Within r²SCAN+rVV10, CuCrO2 (1-102)/cubic GeTe (100) is found to have a work of separation of 0.703 J/m^2, a closest atomic contact across the interface of 2.92 angstrom and an interface dipole (ID) of 0.397 eV.
Within r²SCAN+rVV10, RbNdO2 (10-14)/cubic GaN (110) is found to have a work of separation of 0.919 J/m^2, a closest atomic contact across the interface of 1.88 angstrom and an interface dipole (ID) of -2.35 eV.
LiAlSi (110)/CuScS2 (11-20) was studied in r²SCAN+rVV10, where its work of separation equals 0.915 J/m^2, its closest atomic contact across the interface equals 2.26 angstrom and its interface dipole (ID) equals -0.446 eV.
Fd-3m YNi2(110) on P6/mmm YSi2(11-20) was studied in r²SCAN+rVV10, where its work of separation equals 2.94 J/m^2, its closest atomic contact across the interface equals 2.13 angstrom and its contact potential difference Φ(YNi2) − Φ(YSi2) equals 0.302 eV.
Within r²SCAN+rVV10, Ba2ZnSb2 (110)/rhombohedral InSe (0001) is found to have a work of separation of 0.341 J/m^2, a closest atomic contact across the interface of 3.30 angstrom and an interface dipole (ID) of -1.56 eV.
ferroelectric orthorhombic HfO2 (100)/c-BN (100), coincidence cell 2 was studied in r²SCAN+rVV10, where its work of separation equals 4.80 J/m^2, its closest atomic contact across the interface equals 1.54 angstrom and its interface dipole (ID) equals -2.96 eV.
NdTe (100)/ferroelectric orthorhombic ZrO2 (100) was studied in r²SCAN+rVV10 (remark: this method failed a lab check: work of separation), where its work of separation equals 1.10 J/m^2.
Fm-3m Al(111) on P-3m1 Sb2Te(0001) was studied in r²SCAN+rVV10, where its work of separation equals 0.677 J/m^2, its closest atomic contact across the interface equals 2.78 angstrom and its contact potential difference Φ(Al) − Φ(Sb2Te) equals -0.228 eV.
Ni3Sn4 (001)/ThSe (100) was studied in r²SCAN+rVV10, where its work of separation equals 1.50 J/m^2, its closest atomic contact across the interface equals 2.42 angstrom and its contact potential difference Φ(Ni3Sn4) − Φ(ThSe) equals 1.77 eV.
Within r²SCAN+rVV10, R-3m NaScO2(0001) on Fd-3m Si(100), fit 2 is found to have a work of separation of 0.415 J/m^2, a closest atomic contact across the interface of 2.94 angstrom and an interface dipole (ID) of -2.57 eV.
Within r²SCAN+rVV10, the interface between In (101) and Ta2C (0001) (anti-CdI2 structure) is found to have a work of separation of 3.21 J/m^2, an interfacial work of adhesion (bounded above by 2γ of the metal) of 1.03 J/m^2, an equilibrium wetting angle θeq of 0 degrees and an interlayer distance at the interface of 2.41 angstrom.
Pd20Te7 (11-20)/Ru (10-11) was studied in r²SCAN+rVV10, where its work of separation equals 3.50 J/m^2, its closest atomic contact across the interface equals 2.60 angstrom and its contact potential difference Φ(Pd20Te7) − Φ(Ru) equals -0.171 eV.
Ag(001) on WC-ended W2C(110) (ζ-Fe2N structure) was studied in r²SCAN+rVV10, where its work of separation equals 2.32 J/m^2, its interfacial work of adhesion (bounded above by 2γ of the metal) equals 2.32 J/m^2, its equilibrium wetting angle θeq equals 38.0 degrees and its interlayer distance at the interface equals 1.72 angstrom.
the interface between Ag (111) and K-ended KMgF3 (001) (cubic perovskite structure) was studied in r²SCAN+rVV10 (remark: this method failed a lab check: a work of adhesion's change between two substrates), where its work of separation equals 0.310 J/m^2, its interfacial work of adhesion (bounded above by 2γ of the metal) equals 0.314 J/m^2 and its equilibrium wetting angle θeq equals 138 degrees.
In2S3 (001)/Si (100) was studied in r²SCAN+rVV10, where its work of separation equals 1.30 J/m^2, its closest atomic contact across the interface equals 2.15 angstrom and its interface dipole (ID) equals -0.180 eV.
CsICl2 (11-20)/Ge4As2Te7 (0001) was studied in r²SCAN+rVV10, where its work of separation equals 0.243 J/m^2, its closest atomic contact across the interface equals 3.87 angstrom and its interface dipole (ID) equals -0.0624 eV.
Dy (0001)/TaB2 (0001) was studied in r²SCAN+rVV10, where its work of separation equals 4.55 J/m^2, its closest atomic contact across the interface equals 2.59 angstrom and its contact potential difference Φ(Dy) − Φ(TaB2) equals -2.91 eV.
Within r²SCAN+rVV10, YPd3 (111)/Au (111) is found to have a work of separation of 3.10 J/m^2, a closest atomic contact across the interface of 2.84 angstrom and a contact potential difference Φ(YPd3) − Φ(Au) of -1.01 eV.
Ag (111)/Sr2Ru3O10 (100) was studied in r²SCAN+rVV10, where its work of separation equals 0.926 J/m^2, its closest atomic contact across the interface equals 2.21 angstrom and its contact potential difference Φ(Ag) − Φ(Sr2Ru3O10) equals 0.325 eV.
Within r²SCAN+rVV10, I41/amd Sn(100) on Pm-3m SrTiO3(100) (remark: this method failed a lab check: work of separation) is found to have a work of separation of 0.596 J/m^2.
P63mc GaN(10-10) on Pnma SrIn2O4(101) was studied in r²SCAN+rVV10, where its work of separation equals 1.59 J/m^2, its closest atomic contact across the interface equals 1.90 angstrom and its interface dipole (ID) equals 0.930 eV.
trigonal Si3N4 (10-10)/AlN (11-20) was studied in r²SCAN+rVV10, where its work of separation equals 2.46 J/m^2, its closest atomic contact across the interface equals 1.55 angstrom and its interface dipole (ID) equals 2.09 eV.
Within r²SCAN+rVV10, Sr3SiO (001)/SrTiO3 (110) is found to have a work of separation of 1.09 J/m^2, a closest atomic contact across the interface of 2.47 angstrom and an interface dipole (ID) of -1.83 eV.
Na (110)/GeSb2Te4 (0001) was studied in r²SCAN+rVV10 (remark: this method failed a lab check: work of separation), where its work of separation equals 0.689 J/m^2.
Within r²SCAN+rVV10, La2O2Se (0001)/cubic GeTe (111) is found to have a work of separation of 0.748 J/m^2, a closest atomic contact across the interface of 1.93 angstrom and an interface dipole (ID) of -1.69 eV.
Within r²SCAN+rVV10, Sr2Si (100)/YN (100) is found to have a work of separation of 0.637 J/m^2, a closest atomic contact across the interface of 2.65 angstrom and an interface dipole (ID) of -0.215 eV.
R-3m RbNdO2(10-14) on C2/c Bi2Se3O10(100) was studied in r²SCAN+rVV10, where its work of separation equals 1.05 J/m^2, its closest atomic contact across the interface equals 1.77 angstrom and its interface dipole (ID) equals -3.44 eV.
Sr3P2O8 (01-15)/ScAl3N4 (010) [wurtzite (11-20)] was studied in r²SCAN+rVV10, where its work of separation equals 1.12 J/m^2, its closest atomic contact across the interface equals 1.90 angstrom and its interface dipole (ID) equals -0.565 eV.
Within r²SCAN+rVV10, Al (111)/SiTe2 (0001) is found to have a work of separation of 0.878 J/m^2, a closest atomic contact across the interface of 2.70 angstrom and a contact potential difference Φ(Al) − Φ(SiTe2) of -0.891 eV.
Pm-3m TiIr3(111) on P-6m2 MoP(0001) was studied in r²SCAN+rVV10, where its work of separation equals 5.63 J/m^2, its closest atomic contact across the interface equals 2.47 angstrom and its contact potential difference Φ(TiIr3) − Φ(MoP) equals 0.752 eV.
TiAl3 (112)/La2Hf2O7 (110) was studied in r²SCAN+rVV10 (remark: this method failed a lab check: work of separation), where its work of separation equals 0.845 J/m^2.
KMgF3 (100)/SrTiO3 (100), coincidence cell 3 was studied in r²SCAN+rVV10, where its work of separation equals 0.768 J/m^2, its closest atomic contact across the interface equals 2.15 angstrom and its interface dipole (ID) equals -0.126 eV.